Simulation summary

HSE06 on r2SCAN+rVV10 geometries run on Li and Ti co-doped wurtzite AlN (2.08% and 4.17% of cation sites, respectively), 0 GPa, one Al45Ti2LiN48 quasirandom supercell, spatially uniform +P to −P switching through P6_3/mmc finished: calculated energy band gap (at the transition state) = 3.18 eV
HISS run on zincite (ZnO), Ag–vacancy complex (Ag_Zn–V_Zn), overall spin moment 1 μB when the defect charge is -2, 0 μB when it is -3 (remark: the pair isn't bound at some charges; an unsure charge correction; such values missed their lab check) finished: energy released on relaxing charge state -2 from the equilibrium geometry of charge state -3 to its own = 1.29 eV, HR factor, q = -2, starting at the q = -3 geometry = 53, effective vibrational quantum ħΩ at charge -2 along the generalized coordinate Q between charge states -2 and -3 = 22 meV, energy released on relaxing charge state -3 from the equilibrium geometry of charge state -2 to its own = 1.09 eV, HR factor, q = -3, starting at the q = -2 geometry = 35, effective vibrational quantum ħΩ at charge -3 along the generalized coordinate Q between charge states -2 and -3 = 27 meV
PBEsol on HSE06 geometries run on rutile SnO2 (P42/mnm), Co atom occupying a Sn lattice site (Co_Sn), charge -1, spin 2, about D2h symmetry, nucleus: Sn with 6 O at 2.06 to 2.07 Å, 5.86 Å from the atom with the most spin, mean of 4 alike (remark: the isotropic part lacks core polarization) finished: a_iso(¹¹⁹Sn) = 2.73 MHz, ¹¹⁹Sn dipolar hyperfine coupling T (A∥ = a_iso + 2T) = -0.18 MHz
transition-state theory on RPBE with r2SCAN+rVV10's prefactor run on a single W adatom at a B step (with a triangular microfacet) of Re(0001) (remark: the same calculation in r2SCAN+rVV10 missed its lab check on barriers; the prefactor is assumed, and may be tenfold off) finished: exchange rate per path for step descent at 25 °C = 0.0065 s⁻¹, exchange rate per path for step descent at 100 °C = 5.4 s⁻¹, exchange rate per path for step descent at 250 °C = 11000 s⁻¹, exchange rate per path for step descent at 400 °C = 790000 s⁻¹
PBEsol run on a-InGaZnO4 with 6.9 surface OH sites per nm², band of the Sn-O stretch of OH bonded to Sn (one mode per cell) at the reacting site after the step O-SnMe3* + H2O → O-SnMe2(OH)* + CH4 (earlier: SnMe4 binds at O-H and loses Me as CH4), cell area 1.2 nm² (remark: not checked against measurements; one small patch, and a learned potential made the glass; another conformer than in r2SCAN+rVV10; the product may have lower forms; rough, from few k-points) finished: IR band intensity per simulation cell (sum over both field directions parallel to the surface) = 170 km/mol
r2SCAN+rVV10 run on hydroxylated α-cristobalite SiO2(101) (single silanols, 4.9 OH/nm²), reaction O-Si(SiCl3)Cl2* + H2 → O-SiH(SiCl3)Cl* + HCl (co-reactant's ligand exchange; following O-H* + Si2Cl6 → O-Si(SiCl3)Cl2* + HCl; the grafted Si is bonded to one O of the surface; SiCl3 = trichlorosilyl), 1.63 nm² supercell (remark: charges from the smooth valence density) finished: Bader atomic charge on the reacting Si centre at the saddle point = 2.04 e, Bader atomic charge on the reacting Cl centre at the saddle point = -0.65 e
HSE06 on r2SCAN geometries run on amorphous In-Ga-Zn-O (In:Ga:Zn = 1:1:2), Ga atom (bonded to 4 O; to 5 O without the defect; 2.43 Å from the defect) at an O vacancy holding two H (charge +2; as one H on metal and a hydroxyl; the missing O was bonded to 1 In, 1 Ga and 2 Zn; nearest metals Zn at 2.0 Å, Zn at 2.0 Å, In at 2.2 Å, Ga at 2.4 Å and Zn at 3.4 Å) (remark: such values missed their lab check; a learned potential made the glass) finished: nuclear quadrupole coupling constant C_Q of ⁷¹Ga = -17.7 MHz
r2SCAN+rVV10 run on an NbOI2-type monolayer of NbOCl2, at -2% strain along the metal-oxygen chain axis with the other axis held, relaxed from a polar start (remark: not checked against measurements; it has no polar well) finished: Nb-O distance for Nb with 6 neighbors = 1.90 angstrom, length of the shortest Nb–Cl bond at the 6-coordinated Nb site = 2.44 angstrom, longest Nb–Cl bond length (6-fold coordinated Nb) = 2.53 angstrom
rev-vdW-DF2 run on HCOO on the (110) surface of molybdenum precovered with 7.1 CO species per nm², surface cell area 1.12 nm² (remark: this method missed its lab check on clean surfaces) finished: formation energy E_f with respect to gaseous H2O, CH4 and H2 = 0.27 eV, ΔE_ads relative to the clean surface (positive = weaker adsorption) = 0.43 eV
r2SCAN+rVV10 run on vitreous Si2N2O, reaction Si-N + H2S → Si-SH + H-N of one molecule with one Si-N bond, at one 1.87 Å bond picked for a low transition state and for a low product, with the attacked Si bonded to 1 O and 3 N, and the leaving N to 3 Si at angles of 89° and 153° to the bond, at the transition state (remark: a learned potential made the glass; a higher saddle may lie on the way) finished: Bader charge on the attacked Si atom = 3.04 e, QTAIM charge of the leaving N atom = -2.13 e, Bader charge of the molecule-derived S = -0.43 e, QTAIM charge of the transferred H atom = 0.26 e
transition-state theory on HSE06-D3(BJ)//r2SCAN+rVV10 run on β-ZrF4(-111), ligand transfer F* + B(CH3)3 → CH3* + BF(CH3)2, which hands CH3 to a top Zr atom (originally bonded to 6 F), 1.80 nm² cell (remark: r2SCAN+rVV10 missed its lab check on barriers; a lower path may exist; the products lie above the transition state) finished: log10 of the rate of passing over the activation barrier in s⁻¹ per available site, gas reactant at 1 Torr, 150 °C = -9.2, log10 of the rate of passing over the activation barrier in s⁻¹ per available site, gas reactant at 1 Torr, 250 °C = -7.5, log10 of the rate of passing over the activation barrier in s⁻¹ per available site, gas reactant at 1 Torr, 350 °C = -6.3, common logarithm of the elementary-step rate constant in s⁻¹ at 150 °C, referenced to the adsorbed state = -1.7, common logarithm of the elementary-step rate constant in s⁻¹ at 250 °C, referenced to the adsorbed state = 0.6, common logarithm of the elementary-step rate constant in s⁻¹ at 350 °C, referenced to the adsorbed state = 2.2
TASK run on interstitial H in the near-interface region of the Al2O3/In0.5Ga0.5As(110) system, 8.0 Å into the In0.5Ga0.5As from interface 2, the lower (110) face of In0.5Ga0.5As against Al2O3, bonded to 1 As at charge +1, bonded to 1 Ga at charge -1 (remark: one site in one model; a metastable level in HSE06; the same calculation in HSE06 missed its lab check) finished: (0/-1) charge transition level above the VBM of In0.5Ga0.5As = 0.16 eV